Simulation summary

| Compound | Space group | System | Functional | Remark | Result |
|---|---|---|---|---|---|
| WIrCo2 | Cmcm | +0.8% biaxial strain in the (010) plane | r²SCAN | - | density of states within about 0.2 eV of the Fermi energy 0.488 states/eV per atom; degree of spin polarisation around E_F 13.56 %; largest local spin magnetic moment μ_spin 0.994 Bohr magnetons |
| ZrTaSTe3 | P3m1 | +1.5% biaxial strain in the (0001) plane | r2SCAN+D3(BJ) | - | volume 27.2 A^3/atom |
| SnSTe | I212121 | - | LDA | doubtful: it relaxed to a cell whose proportions differ from the given one's by over 8% | volume 31.0 A^3/atom |
| neptunium selenide Np3Se4 | I-43d | - | LDA | - | calculated E_gap 0.00 eV |
| intermetallic TiVWCo9 | R3m | - | PET-OMat-S (machine-learned potential) | - | Hill-averaged shear modulus G_H 120.5 GPa; isotropic Young's modulus in the Voigt–Reuss–Hill (VRH) scheme 303.7 GPa; elastic modulus C11 388.4 GPa; elastic modulus C12 139.6 GPa; elastic modulus C13 107.3 GPa; elastic modulus C33 418.1 GPa |
| MgSc2CSn | P4/mmm | - | HSE12s | - | density of states within about 0.2 eV of the Fermi energy 0.073 states/eV per atom |
| intermetallic Fe5Pt6Pd | Cmmm | - | PBEsol | - | density of states within about 0.4 eV of the Fermi energy 0.833 states/eV per atom; degree of spin polarisation around E_F -33.40 %; largest local spin magnetic moment μ_spin 3.054 Bohr magnetons |
| strontium calcium magnesium chloride Sr2CaMgCl8 | Cmmm | -1% biaxial strain in the (100) plane | PBEsol | - | volume 28.0 A^3/atom |